Relaxed structures from a DFT study of the reaction Si-O + HBr → Si-Br + H-O of one molecule with one Si-O bond in fluorosilicate glass (SiOF) with 7% F (modelled as Si36F8O68)

They can include metastable forms, forms that only their symmetry keeps from distorting, and reference structures, such as a clean host or a free molecule. Many lattices were held, and may come from another functional. Learned potentials proposed many of the starting structures, and made any amorphous part.

A cell of the film with the gas or its products, at a minimum along the reaction's path (1 Br, 8 F, 1 H, 68 O and 36 Si atoms), relaxed in r2SCAN+rVV10:
114
Lattice="12.0532 0.0236 -0.2607 0.0233 12.0602 -0.1696 -0.2632 -0.1715 11.6149" pbc="T T T"
Si 2.805 11.331 -0.166
O 10.824 2.635 0.036
O 5.816 3.579 0.008
O 3.097 9.762 -0.042
O 3.355 7.184 0.058
H 5.85 10.3 0.077
O 9.022 0.755 0.457
O 11.174 8.442 0.508
O 6.113 11.132 0.508
O 7.117 7.253 0.691
O 3.652 2.453 1.049
Si 9.908 1.909 1.168
Si 4.771 3.619 1.224
O 4.034 5.028 1.33
O 3.086 12.007 1.266
Si 3.446 6.505 1.523
O 8.856 2.931 1.847
Si 3.022 1.409 2.115
O 8.383 5.479 2.107
Si 7.919 7.022 2.078
Si 10.758 8.402 2.065
Si 6.267 11.253 2.101
O 1.968 6.507 2.157
O 9.203 7.99 2.195
O 10.907 1.316 2.27
O 1.502 1.81 2.43
O 4.431 7.287 2.547
O 6.375 0.757 2.647
O 5.589 3.3 2.596
F 7.587 10.519 2.584
O 11.043 9.876 2.67
O 11.671 7.295 2.813
Si 8.938 4.184 2.86
O 5.014 10.6 2.892
O 10.487 4.403 3.247
Si 0.242 1.395 3.343
O 6.926 7.265 3.328
Si 5.527 1.9 3.422
O 3.958 1.439 3.458
Si 1.04 6.619 3.469
Si 5.402 7.307 3.845
O 0.512 11.97 3.759
Si 11.59 10.757 3.908
O 0.855 5.119 4.052
O 8.1 3.882 4.215
Si 11.72 4.146 4.248
O 2.831 9.856 4.262
Si 4.433 10.087 4.298
O 0.099 2.565 4.462
O 1.737 7.521 4.622
O 5.139 8.675 4.663
O 10.33 11.416 4.665
O 6.21 2.146 4.87
O 5.094 6.096 4.891
O 8.8 1.497 5.084
Si 7.705 2.678 5.204
Si 1.8 9.03 5.215
O 0.366 9.76 5.152
F 7.622 10.072 5.465
O 4.734 11.152 5.475
O 11.303 4.542 5.763
Si 9.771 0.464 5.855
F 11.083 7.134 5.939
Si 4.673 5.901 6.441
F 10.968 1.266 6.501
O 3.433 4.841 6.557
F 7.719 3.197 6.696
Si 11.591 5.833 6.688
O 2.265 9.017 6.768
Si 7.837 10.687 6.908
O 9.02 11.773 6.874
O 4.149 7.263 7.107
Si 4.94 11.163 7.075
O 1.121 6.03 7.214
O 5.923 5.404 7.32
O 6.501 11.466 7.362
Si 2.263 4.98 7.664
Si 3.482 8.569 7.74
O 4.598 9.738 7.754
O 3.993 0.232 7.904
O 8.208 9.477 7.901
O 1.508 3.597 7.979
O 10.814 5.663 8.067
O 8.212 5.713 8.51
Si 6.67 5.283 8.74
F 2.954 5.469 9.008
O 1.98 1.35 9.145
O 11.655 2.454 9.179
Si 9.661 5.5 9.172
Si 3.501 0.856 9.301
Si 1.163 2.713 9.284
O 6.519 3.765 9.264
O 3.02 8.294 9.268
Si 8.48 9.597 9.495
O 9.297 1.392 9.629
O 4.447 2.116 9.638
O 9.671 4.032 9.807
O 10.017 9.218 9.819
O 6.087 6.324 9.856
O 8.124 11.112 9.903
Si 10.313 2.58 10.05
Si 5.853 2.657 10.226
F 0.153 7.834 10.194
O 9.953 6.603 10.324
O 7.568 8.532 10.265
O 3.49 11.786 10.294
O 6.811 1.373 10.419
Si 8.211 0.582 10.54
F 1.633 3.514 10.574
Si 10.759 7.989 10.561
Si 6.423 7.567 10.833
Si 3.474 8.318 10.82
O 5.095 8.503 10.928
Br 0.395 11.397 10.998

A cell of the film after the reaction (1 Br, 8 F, 1 H, 68 O and 36 Si atoms), relaxed in r2SCAN+rVV10:
114
Lattice="12.0532 0.0236 -0.2607 0.0233 12.0602 -0.1696 -0.2632 -0.1715 11.6149" pbc="T T T"
Si 2.82 11.333 -0.179
O 3.122 9.765 -0.056
O 5.792 3.603 -0.008
O 10.831 2.628 0.055
O 3.36 7.183 0.054
H 5.847 10.288 0.061
O 9.016 0.76 0.461
O 11.169 8.455 0.503
O 6.094 11.122 0.498
O 7.11 7.226 0.686
O 3.639 2.463 1.045
Si 9.906 1.905 1.182
Si 4.762 3.624 1.221
O 3.093 12.009 1.254
O 4.031 5.034 1.351
Si 3.442 6.513 1.522
O 8.857 2.928 1.865
Si 3.016 1.409 2.106
O 8.378 5.475 2.129
O 1.957 6.518 2.14
Si 7.912 7.016 2.077
Si 10.75 8.401 2.059
Si 6.254 11.24 2.09
O 9.195 7.987 2.182
O 10.899 1.303 2.284
O 1.493 1.795 2.426
O 4.417 7.302 2.55
O 6.366 0.743 2.636
O 5.594 3.288 2.581
F 7.575 10.501 2.567
O 11.034 9.871 2.675
O 11.659 7.288 2.802
Si 8.934 4.179 2.881
O 5.004 10.59 2.886
Si 0.239 1.385 3.349
O 10.479 4.4 3.274
O 6.917 7.274 3.321
O 3.953 1.438 3.448
Si 5.523 1.891 3.41
Si 1.031 6.614 3.454
Si 5.394 7.312 3.843
O 0.507 11.962 3.77
Si 11.584 10.748 3.916
O 0.857 5.11 4.028
O 8.093 3.872 4.232
Si 11.729 4.141 4.252
O 2.821 9.847 4.257
Si 4.422 10.084 4.295
O 0.104 2.559 4.465
O 1.726 7.511 4.613
O 5.132 8.676 4.669
O 10.324 11.403 4.676
O 6.202 2.131 4.86
O 5.089 6.096 4.882
O 8.79 1.48 5.089
Si 7.694 2.66 5.21
Si 1.793 9.017 5.21
O 0.36 9.748 5.156
F 7.616 10.062 5.473
O 4.719 11.155 5.467
O 11.341 4.544 5.773
Si 9.763 0.452 5.864
F 11.095 7.131 5.971
Si 4.687 5.899 6.438
F 10.957 1.26 6.508
O 3.452 4.835 6.569
F 7.697 3.163 6.707
Si 11.624 5.83 6.705
O 2.264 8.995 6.76
Si 7.822 10.683 6.915
O 9.012 11.762 6.885
O 4.172 7.261 7.112
Si 4.925 11.171 7.065
O 1.152 6.041 7.225
O 5.949 5.402 7.299
O 6.487 11.472 7.353
Si 2.284 4.98 7.678
Si 3.484 8.563 7.735
O 4.583 9.747 7.75
O 3.978 0.243 7.889
O 8.18 9.475 7.918
O 1.513 3.606 7.991
O 10.861 5.64 8.09
O 8.248 5.687 8.471
Si 6.702 5.283 8.717
F 2.984 5.46 9.022
O 1.976 1.361 9.156
O 11.652 2.463 9.19
Si 9.684 5.505 9.173
Si 3.5 0.869 9.291
Si 1.16 2.724 9.296
O 6.532 3.772 9.259
O 3.019 8.284 9.261
Si 8.478 9.618 9.506
O 9.284 1.424 9.64
O 4.449 2.13 9.615
O 6.138 6.339 9.825
O 10.022 9.255 9.816
O 9.692 4.059 9.856
O 8.117 11.136 9.895
Si 10.316 2.595 10.072
Si 5.848 2.673 10.218
F 0.15 7.856 10.188
O 9.94 6.641 10.3
O 7.589 8.557 10.311
O 3.502 11.797 10.283
O 6.8 1.388 10.433
Si 8.203 0.602 10.546
F 1.626 3.525 10.587
Si 10.756 8.017 10.553
Si 6.441 7.567 10.829
Si 3.483 8.313 10.809
O 5.104 8.489 10.91
Br 0.41 11.386 10.982

A cell of the film with the gas or its products, at a minimum along the reaction's path (1 Br, 8 F, 1 H, 68 O and 36 Si atoms), relaxed in r2SCAN+rVV10:
114
Lattice="12.0532 0.0236 -0.2607 0.0233 12.0602 -0.1696 -0.2632 -0.1715 11.6149" pbc="T T T"
O 5.609 3.721 -0.172
Si 4.12 11.228 -0.063
O 3.193 7.269 0.024
O 10.942 2.591 0.159
O 8.982 0.875 0.495
O 7.224 7.05 0.526
O 11.049 8.519 0.465
O 5.606 10.979 0.55
O 3.495 2.509 0.913
O 3.176 12.008 0.993
Si 4.62 3.672 1.094
Si 9.915 1.954 1.255
O 3.898 5.078 1.286
Si 3.271 6.545 1.455
Si 2.936 1.356 1.911
O 8.922 3.05 1.895
O 1.754 6.52 1.983
Si 7.865 7.026 2.01
Si 10.638 8.437 2.025
O 9.069 8.091 2.145
Si 6.101 11.232 2.058
O 1.386 1.558 2.262
O 8.439 5.551 2.29
F 7.483 10.506 2.269
O 10.817 1.283 2.396
O 5.487 3.279 2.42
O 6.269 0.746 2.53
O 4.178 7.31 2.558
O 11.494 7.259 2.735
O 10.972 9.873 2.692
Si 8.904 4.211 3.019
O 4.953 10.617 2.993
O 6.711 7.364 3.076
O 3.831 1.432 3.282
Si 5.391 1.898 3.272
Si 0.883 6.592 3.331
Si 0.222 1.315 3.351
O 10.377 4.32 3.645
Si 5.263 7.305 3.761
O 0.784 5.075 3.868
O 0.43 11.922 3.857
Si 11.501 10.706 3.973
O 7.901 3.827 4.231
O 2.714 9.809 4.219
Si 11.808 4.092 4.328
Si 4.309 10.047 4.339
O 0.243 2.537 4.417
O 1.617 7.463 4.476
O 5.016 8.627 4.664
O 6.006 2.104 4.752
O 5.101 6.045 4.783
O 10.227 11.324 4.752
O 8.584 1.365 4.921
Si 7.511 2.559 5.132
Si 1.705 8.93 5.15
O 0.28 9.68 5.185
Br 8.662 7.252 5.467
F 7.382 10.182 5.534
O 4.556 11.108 5.519
Si 9.579 0.442 5.804
O 11.744 4.492 5.896
F 11.669 7.106 6.171
F 10.725 1.367 6.383
Si 4.867 5.836 6.371
O 3.768 4.644 6.634
H 8.786 6.364 6.587
F 7.532 2.935 6.668
O 2.252 8.794 6.663
O 8.807 11.872 6.882
Si 7.624 10.784 6.983
O 6.24 5.438 7.119
Si 0.01 5.717 7.122
O 4.293 7.167 7.07
Si 4.726 11.153 7.114
O 6.269 11.531 7.446
O 1.579 5.853 7.467
Si 3.465 8.412 7.659
Si 2.684 4.733 7.829
O 4.441 9.703 7.772
O 3.711 0.222 7.863
O 8.036 9.597 7.992
O 1.856 3.383 8.148
O 8.592 5.431 8.228
O 11.22 5.561 8.207
Si 6.993 5.279 8.532
F 3.486 5.155 9.139
O 2.956 8.052 9.147
O 6.671 3.856 9.208
Si 9.926 5.508 9.152
Si 3.624 0.925 9.312
O 4.561 2.245 9.306
O 11.77 2.445 9.289
Si 1.295 2.7 9.51
O 6.626 6.459 9.555
Si 8.43 9.789 9.557
O 2.098 1.321 9.68
O 9.304 1.611 9.704
O 9.996 9.449 9.798
O 8.094 11.324 9.89
Si 5.857 2.803 10.105
O 9.951 4.189 10.059
O 9.921 6.815 10.1
Si 10.442 2.66 10.186
F 0.131 8.069 10.19
O 4.121 -0.134 10.404
O 6.794 1.544 10.48
Si 10.711 8.177 10.495
O 7.597 8.777 10.475
Si 8.204 0.774 10.57
F 1.597 3.717 10.695
Si 6.58 7.555 10.729
Si 3.502 8.228 10.658
O 5.105 8.166 10.719
O 3.087 9.693 11.202

A cell of the film after the reaction (1 Br, 8 F, 1 H, 68 O and 36 Si atoms), relaxed in r2SCAN+rVV10:
114
Lattice="12.0532 0.0236 -0.2607 0.0233 12.0602 -0.1696 -0.2632 -0.1715 11.6149" pbc="T T T"
O 3.319 9.983 -0.162
O 5.864 3.435 0.001
Si 4 11.43 -0.041
O 10.874 2.473 0.072
O 3.331 7.393 0.111
O 10.931 8.587 0.339
O 8.938 0.73 0.438
O 5.54 11.378 0.488
O 7.067 7.274 0.724
O 3.508 2.752 1.07
O 3.07 0.194 1.175
Si 9.846 1.85 1.182
Si 4.814 3.715 1.183
O 4.349 5.238 1.152
Si 3.541 6.587 1.492
O 8.804 2.938 1.761
Si 10.731 8.398 1.927
Si 2.931 1.562 2.01
Si 6.068 11.336 2.008
O 8.307 5.469 2.126
O 2.086 6.314 2.11
Si 7.887 7.028 2.098
F 7.418 10.523 2.059
O 9.198 7.96 2.184
O 10.79 1.259 2.333
O 1.381 1.773 2.353
O 11.75 7.247 2.427
O 5.566 3.336 2.578
O 4.411 7.369 2.615
O 11.055 9.821 2.636
O 6.307 0.767 2.733
Si 8.888 4.155 2.829
O 4.925 10.593 2.863
O 10.439 4.325 3.199
Si 0.17 1.369 3.341
Si 1.029 6.549 3.301
O 3.858 1.525 3.37
Si 5.432 1.955 3.423
O 6.922 7.316 3.362
O 0.459 11.945 3.757
O 0.777 5.09 3.941
Si 5.404 7.366 3.898
Si 11.551 10.713 3.891
O 8.06 3.794 4.174
Si 11.669 4.133 4.224
O 2.778 9.821 4.243
Si 4.364 10.106 4.287
O 0.069 2.547 4.45
O 1.628 7.504 4.465
O 10.268 11.356 4.634
O 5.13 8.742 4.706
O 6.082 2.203 4.889
O 8.627 1.365 5.045
O 5.113 6.165 4.958
Si 7.624 2.625 5.179
Br 10.015 7.115 5.223
Si 1.739 8.96 5.154
O 0.328 9.738 5.155
F 7.493 10.103 5.407
O 4.639 11.254 5.385
O 11.288 4.539 5.736
Si 9.656 0.385 5.814
F 10.805 1.269 6.453
Si 4.712 5.963 6.517
O 3.429 4.957 6.618
Si 11.411 5.998 6.615
F 7.734 3.15 6.67
O 2.227 8.836 6.69
Si 7.693 10.679 6.872
O 8.947 11.688 6.859
O 1.003 6.012 6.952
Si 4.817 11.301 6.986
O 4.318 7.351 7.221
O 6.391 11.536 7.291
O 5.962 5.37 7.352
Si 2.135 5.07 7.582
O 3.895 0.44 7.735
H 10.774 4.058 7.663
F 11.215 7.241 7.687
Si 3.452 8.608 7.723
O 4.403 9.911 7.685
O 7.973 9.448 7.869
O 1.481 3.638 7.972
O 10.774 4.989 7.964
O 8.303 5.69 8.518
Si 6.748 5.259 8.75
F 2.657 5.674 8.959
Si 3.549 1.017 9.199
O 11.623 2.5 9.167
Si 9.699 5.376 9.227
O 2.974 8.373 9.247
O 1.993 1.442 9.29
Si 1.149 2.8 9.309
O 6.686 3.74 9.287
Si 8.459 9.537 9.414
O 4.485 2.305 9.464
O 10.031 9.181 9.539
O 9.299 1.353 9.628
O 6.189 6.255 9.894
O 8.131 11.047 9.889
O 9.634 3.979 9.999
Si 10.315 2.512 10.116
O 10.267 6.554 10.133
Si 5.905 2.642 10.165
O 3.799 -0.126 10.291
O 6.774 1.284 10.302
F 0.301 8.091 10.305
O 7.699 8.43 10.29
Si 10.821 8.067 10.402
Si 8.187 0.525 10.5
F 1.519 3.671 10.581
Si 6.463 7.55 10.829
Si 3.528 8.428 10.766
O 5.148 8.464 10.754

A cell of the film with the gas or its products, at a minimum along the reaction's path (1 Br, 8 F, 1 H, 68 O and 36 Si atoms), relaxed in r2SCAN+rVV10:
114
Lattice="11.5914 -0.0916 -0.1831 -0.0939 12.4355 0.1593 -0.1826 0.161 11.8605" pbc="T T T"
O 4.957 0.115 -0.048
F 5.889 7.272 0.221
Si 0.772 7.566 0.231
O 1.957 8.675 0.204
O 10.658 0.838 0.306
Si 8.851 4.278 0.34
O 1.415 6.101 0.444
O 8.821 11.261 0.536
Si 10.376 11.67 0.568
Si 2.827 5.393 0.718
Si 7.375 10.606 0.711
O 7.759 3.252 0.947
O 7.52 9.055 1.162
Si 6.199 3.044 1.257
O 2.569 3.906 1.283
O 11.369 7.815 1.269
Si 5.44 0.123 1.503
O 9.412 5.197 1.538
Si 6.549 7.823 1.547
F 3.6 6.24 1.813
O 6.487 11.417 1.812
O 6.033 1.577 1.869
O 11.017 11.229 1.974
F 5.742 4.103 2.345
O 7.344 6.621 2.265
F 0.815 2.403 2.456
O 5.394 8.319 2.559
Si 2.122 3.267 2.689
O 4.095 12.314 2.656
Si 8.727 5.98 2.78
Si 11.18 7.729 2.873
O 3.306 2.314 3.205
O 9.718 7.154 3.231
Si 10.652 10.694 3.446
O 11.194 9.183 3.543
Si 3.596 0.807 3.694
O 1.79 4.434 3.731
O 0.728 6.865 3.696
O 9.057 10.877 3.72
O 8.503 5.003 4.061
Si 5.209 7.957 4.118
O 2.21 0.187 4.196
F 5.237 6.389 4.316
Si 0.898 5.498 4.541
O 11.401 11.504 4.621
O 11.045 4.764 4.656
O 3.803 8.496 4.668
O 6.731 11.78 4.739
O 4.67 0.809 4.898
H 6.572 4.437 4.921
O 6.442 8.602 4.938
Si 8.277 11.403 5.049
Si 9.558 4.462 5.196
O 9.379 2.871 5.344
O 1.964 10.204 5.406
Si 1.309 11.677 5.37
O 9.152 0.244 5.471
Si 5.443 12.039 5.687
Si 3.388 9.571 5.8
O 4.515 10.726 5.823
O 1.657 5.819 5.924
Br 5.921 3.76 5.997
O 8.239 10.174 6.114
Si 7.357 8.831 6.241
Si 9.563 1.57 6.281
O 8.307 7.56 6.413
O 9.329 5.191 6.622
O 11.101 1.524 6.793
O 1.334 12.279 6.863
O 3.275 8.848 7.229
O 5.959 12.427 7.164
O 2.832 3.834 7.27
Si 2.068 5.247 7.365
O 8.579 1.663 7.539
Si 8.864 6.485 7.473
F 6.422 8.976 7.513
Si 0.655 0.79 7.766
O 4.303 1.709 7.86
O 2.962 6.363 8.116
F 0.741 5.003 8.214
Si 5.412 0.638 8.331
Si 3.084 2.645 8.347
O 10.086 7.147 8.277
Si 2.578 7.925 8.344
O 0.961 8.041 8.271
O 1.744 1.76 8.449
O 7.692 6.141 8.53
Si 8.01 2.044 8.974
Si 11.19 8.078 8.956
O 10.767 9.652 8.991
O -0.148 12.305 9.05
O 7.845 3.627 9.109
O 6.58 1.334 9.204
O 4.642 11.938 9.429
Si 7.259 5.036 9.612
O 5.649 4.962 9.736
O 3.506 3.319 9.753
O 3.066 8.396 9.804
Si -0.032 10.956 9.918
O 9.042 1.548 10.11
O 1.532 10.541 10.062
F -0.041 2.403 10.377
Si 4.466 4.29 10.612
O -0.192 7.712 10.681
Si 2.551 9.536 10.831
Si 4.887 11.463 10.949
Si 10.231 2.114 11.04
O 7.959 5.345 11.055
O 6.385 10.869 11.16
O 10.947 11.1 11.206
O 3.546 5.453 11.255
O 3.821 10.336 11.378
O 9.896 3.571 11.629
O 5.139 3.41 11.793

A cell of the film after the reaction (1 Br, 8 F, 1 H, 68 O and 36 Si atoms), relaxed in r2SCAN+rVV10:
114
Lattice="11.5914 -0.0916 -0.1831 -0.0939 12.4355 0.1593 -0.1826 0.161 11.8605" pbc="T T T"
Si 0.696 7.585 0.106
O 1.963 8.607 0.113
F 5.918 7.151 0.179
O 4.954 12.231 0.15
O 10.344 0.914 0.283
Si 8.975 4.259 0.281
O 1.237 6.103 0.43
O 5.33 3.446 0.494
O 8.979 11.021 0.497
Si 10.414 11.748 0.548
Si 7.535 10.372 0.693
O 7.927 3.138 0.799
Si 2.606 5.372 0.825
O 11.187 8.019 0.987
O 7.691 8.82 1.123
Si 6.481 2.89 1.456
O 9.542 5.086 1.538
Si 6.643 7.649 1.491
O 6.338 1.325 1.741
O 2.226 4.108 1.732
F 3.514 6.356 1.677
Si 5.548 12.333 1.659
O 6.655 11.161 1.814
F 1.106 1.818 1.954
O 11.126 11.483 1.96
O 7.405 6.418 2.181
O 5.528 8.216 2.512
Si 11.146 7.926 2.615
Si 2.007 2.873 2.713
Si 8.847 5.938 2.728
O 4.35 12.187 2.736
F 6.385 3.649 2.836
O 3.46 2.218 3.017
O 9.785 7.193 3.058
O 0.87 7.202 3.251
O 11.103 9.338 3.367
Si 10.706 10.887 3.387
H 1.656 7.649 3.587
Si 3.783 0.768 3.656
O 9.127 11.12 3.672
O 2.364 0.191 4.126
O 1.202 3.236 4.081
O 8.656 5.085 4.083
Si 5.402 8.098 4.106
F 5.585 6.586 4.544
O 3.958 8.636 4.575
O 11.186 5.094 4.687
Br 2.934 5.6 4.696
O 6.581 8.919 4.836
O -0.094 11.692 4.781
O 6.83 11.823 4.775
O 4.794 0.881 4.917
Si 1.059 4.525 5.061
Si 8.4 11.527 5.061
Si 9.712 4.618 5.214
O 9.718 3.004 5.293
O 2.018 10.248 5.334
Si 1.414 11.747 5.319
O 9.257 0.372 5.509
Si 3.448 9.633 5.75
Si 5.538 12.084 5.714
O 4.536 10.821 5.871
O 8.476 10.236 6.069
Si 7.443 8.998 6.197
Si 9.714 1.717 6.269
O 8.116 7.57 6.439
O 1.12 4.245 6.657
O 9.337 5.274 6.657
O 1.475 12.4 6.789
O 11.204 1.593 6.897
O 3.221 8.806 7.109
O 6.13 12.414 7.168
O 8.57 1.996 7.366
F 6.473 9.29 7.42
Si 8.719 6.517 7.503
O 2.482 6.369 7.746
Si 0.821 0.85 7.764
Si 1.993 4.852 7.877
O 3.304 3.937 8.023
O 0.733 8.261 8.033
O 4.576 1.635 8.079
Si 2.321 7.925 8.117
O 9.866 7.314 8.305
Si 5.679 0.513 8.421
O 1.957 1.745 8.5
O 7.562 6.035 8.54
Si 3.381 2.487 8.734
Si 8.177 2.078 8.911
Si 11.063 8.207 8.877
O 0.018 12.321 8.993
O 10.69 9.774 9.109
F 1.057 4.74 9.155
O 6.949 1.076 9.251
O 7.7 3.554 9.276
O 4.881 11.775 9.434
O 2.847 8.217 9.618
O 9.493 1.697 9.748
Si 7.187 5.003 9.735
Si 0.054 11.025 9.928
O 1.589 10.5 10.005
O 5.598 4.88 10.063
O 3.809 2.818 10.265
O -0.137 7.683 10.497
F 0.327 2.262 10.738
Si 2.554 9.391 10.698
Si 5.022 11.201 10.929
Si 10.402 2.162 10.992
Si 4.478 4.122 10.98
O 8.033 5.39 11.078
O 3.933 10.045 11.174
O 6.512 10.607 11.163
O 11.142 11.328 11.218
O 3.28 5.137 11.376
O 10.036 3.653 11.461

A cell of the film with the gas or its products, at a minimum along the reaction's path (1 Br, 8 F, 1 H, 68 O and 36 Si atoms), relaxed in r2SCAN+rVV10:
114
Lattice="11.5914 -0.0916 -0.1831 -0.0939 12.4355 0.1593 -0.1826 0.161 11.8605" pbc="T T T"
O 10.217 3.307 -0.115
O 4.988 -0.014 0.047
O 5.253 3.158 0.108
F 6.085 7.334 0.235
O 1.901 8.681 0.214
O 10.866 0.701 0.254
Si 0.791 7.5 0.271
Si 8.928 4.121 0.408
O 1.532 6.075 0.512
O 8.862 11.295 0.567
Si 10.452 11.555 0.574
O 7.806 3.026 0.806
Si 3.074 5.689 0.769
Si 7.459 10.561 0.797
Si 6.286 2.92 1.313
O 11.369 7.688 1.308
O 7.708 9.03 1.276
F 3.774 6.967 1.374
F 1.57 2.644 1.498
Si 5.484 0.023 1.595
Si 6.688 7.819 1.615
O 9.372 4.991 1.681
O 3.245 4.537 1.868
O 6.544 11.329 1.905
O 6.095 1.47 1.953
O 11.051 11.056 1.978
O 7.381 6.553 2.317
F 6.061 4.008 2.437
Si 2.42 3.386 2.613
O 5.553 8.352 2.632
O 4.139 12.259 2.763
Br 10.618 1.786 2.891
Si 8.71 5.85 2.882
Si 11.188 7.583 2.914
O 3.441 2.324 3.251
O 9.73 7.02 3.289
Si 10.708 10.566 3.475
O 11.231 9.04 3.591
O 1.466 4.067 3.708
O 0.708 6.651 3.698
Si 3.673 0.814 3.771
O 9.124 10.787 3.798
H 10.967 2.27 4.181
O 8.461 4.935 4.195
Si 5.3 7.956 4.172
O 2.261 0.261 4.293
F 5.294 6.384 4.35
Si 0.834 5.284 4.559
O 3.889 8.498 4.709
O -0.106 11.499 4.789
O 6.809 11.749 4.817
O 10.987 4.683 4.884
O 4.761 0.807 4.971
O 6.503 8.591 5.036
Si 8.354 11.348 5.118
Si 9.468 4.408 5.359
O 2.064 10.217 5.404
Si 1.366 11.666 5.395
O 9.232 0.18 5.557
O 9.251 2.828 5.587
O 1.789 5.589 5.821
Si 3.462 9.565 5.845
Si 5.524 12.025 5.764
O 4.59 10.718 5.912
O 8.305 10.144 6.21
Si 9.56 1.487 6.428
Si 7.386 8.832 6.353
O 8.298 7.544 6.561
O 9.221 5.14 6.769
O 11.123 1.511 6.867
O 1.32 12.23 6.902
O 6.042 12.406 7.246
O 2.97 3.761 7.337
Si 2.157 5.15 7.32
O 3.28 8.838 7.27
Si 8.823 6.45 7.607
F 6.431 9.02 7.604
O 8.617 1.448 7.716
Si 0.674 0.746 7.82
O 4.33 1.597 7.941
O 3.005 6.321 8.039
F 0.804 4.92 8.129
O 0.967 7.929 8.269
Si 2.586 7.86 8.342
Si 5.462 0.565 8.425
Si 3.139 2.565 8.42
O 10.088 7.055 8.375
O 1.777 1.711 8.487
O 7.655 6.111 8.669
Si 11.223 7.984 8.992
O 10.823 9.563 8.992
Si 8.032 1.963 9.105
O 7.929 3.564 9.106
O -0.134 12.248 9.096
O 6.576 1.31 9.33
O 4.728 11.834 9.506
Si 7.33 4.935 9.714
O 3.542 3.214 9.845
O 3.034 8.289 9.834
O 5.734 4.779 9.88
Si 0.007 10.873 9.923
O 1.586 10.5 10.042
O 9.017 1.496 10.287
F -0.076 2.368 10.268
Si 4.497 4.174 10.722
O -0.153 7.605 10.712
Si 2.558 9.469 10.843
Si 4.937 11.348 11.029
Si 10.314 2.032 11.079
O 8.093 5.232 11.122
O 10.967 10.933 11.214
O 3.608 5.406 11.266
O 6.43 10.753 11.265
O 3.854 10.218 11.398

A cell of the film with the gas or its products, at a minimum along the reaction's path (1 Br, 8 F, 1 H, 68 O and 36 Si atoms), relaxed in r2SCAN+rVV10:
114
Lattice="11.5914 -0.0916 -0.1831 -0.0939 12.4355 0.1593 -0.1826 0.161 11.8605" pbc="T T T"
O 5.007 0.024 0.028
O 5.193 3.151 -0.016
O 10.147 3.274 -0.042
O 10.923 0.681 0.156
F 5.97 7.215 0.288
Si 0.824 7.528 0.27
O 2.055 8.589 0.257
Si 8.946 4.258 0.39
O 1.414 6.039 0.483
O 8.943 11.182 0.537
Si 10.511 11.548 0.57
O 7.657 3.386 0.792
Si 2.83 5.341 0.761
Si 7.483 10.565 0.751
Si 6.17 3.041 1.248
O 7.579 9.015 1.228
O 2.572 3.851 1.325
O 11.419 7.79 1.304
Si 5.555 0.088 1.554
O 9.471 5.11 1.649
Si 6.62 7.773 1.618
O 6.149 1.559 1.86
F 3.594 6.18 1.869
O 6.63 11.41 1.855
O 11.091 11.166 2.021
O 7.412 6.568 2.332
F 5.714 4.063 2.365
F 0.945 2.253 2.543
O 5.452 8.24 2.628
Br 9.191 1.499 2.7
Si 2.216 3.195 2.746
H 10.606 1.635 2.847
O 4.248 12.286 2.758
Si 8.783 5.92 2.875
Si 11.237 7.672 2.91
O 3.445 2.288 3.241
O 9.77 7.12 3.282
Si 10.772 10.634 3.508
O 11.322 9.12 3.599
O 0.754 6.748 3.696
Si 3.76 0.801 3.783
O 1.839 4.331 3.801
O 9.193 10.775 3.872
O 8.564 4.96 4.165
Si 5.28 7.917 4.198
O 2.386 0.201 4.339
F 5.296 6.359 4.464
Si 0.927 5.406 4.577
O 11.096 4.631 4.715
O 3.885 8.495 4.741
O -0.041 11.596 4.802
O 6.882 11.763 4.839
O 4.864 0.841 4.963
O 6.523 8.591 4.982
Si 8.413 11.343 5.182
Si 9.602 4.394 5.289
O 9.374 2.822 5.544
O 2.062 10.212 5.522
Si 1.42 11.688 5.458
O 9.298 0.144 5.678
Si 5.581 12.03 5.763
O 1.685 5.789 5.945
Si 3.494 9.574 5.878
O 4.614 10.74 5.866
O 8.306 10.117 6.245
Si 7.421 8.776 6.303
O 8.375 7.504 6.44
Si 9.607 1.515 6.461
O 9.427 5.157 6.705
O 1.36 12.296 6.946
O 11.138 1.531 6.982
O 2.939 3.792 7.187
O 3.393 8.85 7.311
O 6.059 12.383 7.263
Si 2.176 5.205 7.355
Si 8.944 6.459 7.521
F 6.464 8.874 7.565
O 8.592 1.57 7.7
Si 0.727 0.796 7.892
O 4.335 1.623 7.858
O 3.102 6.319 8.072
Si 3.176 2.642 8.315
F 0.9 4.938 8.271
O 10.165 7.135 8.313
O 1.075 7.947 8.3
Si 5.441 0.586 8.4
Si 2.695 7.865 8.374
O 1.823 1.795 8.519
O 7.756 6.117 8.562
O 10.922 9.629 8.946
Si 11.3 8.044 8.967
Si 7.989 2.011 9.106
O 7.864 3.605 9.162
O 0.002 12.29 9.209
O 6.538 1.343 9.31
O 4.685 11.877 9.497
O 3.64 3.399 9.658
Si 7.393 5.047 9.704
O 3.165 8.28 9.858
F 11.401 2.384 10.03
O 5.798 5.01 9.971
Si 0.112 10.875 9.969
O 1.675 10.451 10.099
O 8.947 1.51 10.3
Si 4.518 4.298 10.66
O -0.113 7.715 10.707
Si 2.668 9.43 10.883
O 8.271 5.383 11.036
Si 4.965 11.39 11.01
Si 10.259 2.042 11.07
O 6.48 10.839 11.207
O 3.55 5.426 11.297
O 11.075 10.872 11.269
O 3.944 10.219 11.432
